Simulation summary

* tetragonal ErRu₂Si₂ (space group I4/mmm): r2SCAN meta-GGA avg. Bader vol. (Er) 15.2 Å^3, avg. Bader vol. (Ru) 19.4 Å^3, avg. Bader vol. (Si) 13.8 Å^3
* MnV(P2O7)2 (space group P1): r²SCAN+U avg. Bader vol. (Mn) 7.8 Å^3, avg. Bader vol. (V) 6.1 Å^3, avg. Bader vol. (P) 2.8 Å^3, avg. Bader vol. (O) 15.6 Å^3
* triclinic C₁₅H₁₃Br₂MnN₃ (space group P-1): r²SCAN+rVV10 avg. Bader vol. (N) 12.9 Å^3, avg. Bader vol. (H) 5.9 Å^3, avg. Bader vol. (Mn) 11.6 Å^3, avg. Bader vol. (C) 10.4 Å^3, avg. Bader vol. (Br) 39.3 Å^3
* rhombohedral Pb₉(ClO₄)₂F₁₆ (space group R-3): r²SCAN+rVV10 avg. Bader vol. (Pb) 21.0 Å^3, avg. Bader vol. (Cl) 5.2 Å^3, avg. Bader vol. (O) 15.9 Å^3, avg. Bader vol. (F) 13.6 Å^3